Simulation summary

Compound; System; Functional; Remark; Result
adlayer of CO on the Si-terminated (011) surface of MnP-type RhSi (lattice parameters b < a < c); 1.58 nm² cell; RPBE//rev-vdW-DF2; "not checked against measurements; at best metastable in rev-vdW-DF2"; mean adsorption energy per adsorbate (negative if bound) (12.6 per nm²) -0.17 eV
CO adlayer on the Hf/N-terminated HfN(100) surface; 1.03 nm² cell; optB88-vdW//rev-vdW-DF2; not checked against measurements; "mean adsorption energy per adsorbate (negative if bound) (1.0 per nm²) -1.19 eV; mean adsorption energy per adsorbate (negative if bound) (3.9 per nm²) -1.20 eV; mean adsorption energy per adsorbate (negative if bound) (5.8 per nm²) -1.20 eV; mean adsorption energy per adsorbate (negative if bound) (7.8 per nm²) -1.20 eV; mean adsorption energy per adsorbate (negative if bound) (9.7 per nm²) -1.19 eV; mean adsorption energy per adsorbate (negative if bound) (10.7 per nm²) -1.09 eV"
an adlayer of AlCl on Mo(111); 1.2 nm² cell; r2SCAN+rVV10//rev-vdW-DF2; "not checked against measurements; at best metastable in rev-vdW-DF2"; mean adsorption energy per adsorbate (negative if bound) (0.8 per nm²) -4.14 eV
an adlayer of NO on Rh(111); 1.01 nm² cell; RPBE//rev-vdW-DF2; -; "mean adsorption energy per adsorbate (negative if bound) (1.0 per nm²) -2.01 eV; mean adsorption energy per adsorbate (negative if bound) (4.0 per nm²) -1.98 eV; mean adsorption energy per adsorbate (negative if bound) (6.0 per nm²) -1.94 eV; mean adsorption energy per adsorbate (negative if bound) (7.9 per nm²) -1.91 eV; mean adsorption energy per adsorbate (negative if bound) (9.9 per nm²) -1.72 eV; mean adsorption energy per adsorbate (negative if bound) (11.9 per nm²) -1.58 eV"